amorphous indium gallium oxide with an atomic In:Ga ratio of 2:1, O atom (bonded to 2 In and 1 Ga; 3.31 Å from the defect) at interstitial H (charge -1; as a hydroxyl; nearest metals Ga at 2.4 Å, In at 2.4 Å, Ga at 2.4 Å, In at 2.7 Å and Ga at 2.7 Å); LAK on r2SCAN geometries (remark: such values missed their lab check; a learned potential made the glass; the structure isn't a minimum in HSE06; metals trap two of the electrons, and in HSE06 such forms are almost never as stable as charge +1); ¹⁷O quadrupolar coupling constant C_Q 3.23 MHz
amorphous indium zinc oxide with an atomic In:Zn ratio of 5:1, O atom (bonded to 4 In; 3.04 Å from the defect) at an O vacancy holding two H (charge +2; as one H on metal and a hydroxyl; the missing O was bonded to 3 In; nearest metals In at 2.1 Å, In at 2.1 Å, In at 2.3 Å, In at 3.4 Å and In at 3.6 Å); HSE06 on r2SCAN geometries (remark: such values missed their lab check; a learned potential made the glass; includes a lasting rearrangement of the glass); ¹⁷O quadrupolar coupling constant C_Q -1.54 MHz
amorphous InGaZnO4 of low density (5.53 g/cm³), O atom (bonded to 2 In and 2 Zn; 2.82 Å from the defect) at an O vacancy holding one H (charge +1; as H on metal; the missing O was bonded to 1 In, 1 Ga and 2 Zn; nearest metals Ga at 1.9 Å, Zn at 2.0 Å, In at 2.3 Å, Zn at 2.6 Å and Ga at 3.5 Å); r²SCAN (remark: such values missed their lab check; a learned potential made the glass); ¹⁷O quadrupolar coupling constant C_Q 2.25 MHz; EFG tensor asymmetry 0.68
amorphous In-Ga-Zn oxide (In:Ga:Zn = 1:2:1), O atom (bonded to 1 In, 2 Ga and 1 Zn; 3.30 Å from the defect) at interstitial H (charge -1; as a hydroxyl; nearest metals Ga at 2.5 Å, Ga at 2.6 Å, Ga at 2.9 Å, Ga at 3.0 Å and Zn at 3.2 Å); HSE06 on r2SCAN geometries (remark: such values missed their lab check; a learned potential made the glass; metals trap two of the electrons, and in HSE06 such forms are almost never as stable as charge +1); ¹⁷O quadrupolar coupling constant C_Q 3.11 MHz
amorphous gallium zinc oxide with an atomic Ga:Zn ratio of 1:5, O atom (bonded to 3 Zn; 3.05 Å from the defect) at an O vacancy (charge 0; the missing O was bonded to 4 Zn; nearest metals Zn at 1.5 Å, Zn at 1.7 Å, Zn at 2.0 Å, Zn at 2.1 Å and Zn at 2.8 Å); LAK on r2SCAN geometries (remark: such values missed their lab check; a learned potential made the glass); ¹⁷O quadrupolar coupling constant C_Q 4.64 MHz
amorphous In-Ga-Zn oxide (In:Ga:Zn = 5:1:3), O atom (bonded to 3 In and 1 Zn at 1.97 to 2.52 Å), defect-free, quenched sample 1; r²SCAN (remark: such values missed their lab check; a learned potential made the glass); ¹⁷O quadrupolar coupling constant C_Q 3.97 MHz; EFG tensor asymmetry 0.65
amorphous indium zinc oxide with an atomic In:Zn ratio of 1:5, O atom (bonded to 4 Zn; 3.28 Å from the defect) at an O vacancy holding one H (charge +1; as H on metal; the missing O was bonded to 4 Zn; nearest metals Zn at 1.9 Å, Zn at 2.0 Å, Zn at 2.0 Å, Zn at 2.8 Å and Zn at 3.1 Å); r²SCAN (remark: such values missed their lab check; a learned potential made the glass); ¹⁷O quadrupolar coupling constant C_Q 1.83 MHz; EFG tensor asymmetry 0.35
amorphous In-Ga-Zn oxide (In:Ga:Zn = 1:3:6), O atom (bonded to 1 In, 1 Ga and 1 Zn; 3.62 Å from the defect) at an O vacancy holding one H (charge +1; as H on metal; the missing O was bonded to 1 Ga and 2 Zn; nearest metals Ga at 1.8 Å, Zn at 1.9 Å, Zn at 2.3 Å, Zn at 2.6 Å and Ga at 3.3 Å); LAK on r2SCAN geometries (remark: such values missed their lab check; a learned potential made the glass); ¹⁷O quadrupolar coupling constant C_Q 4.80 MHz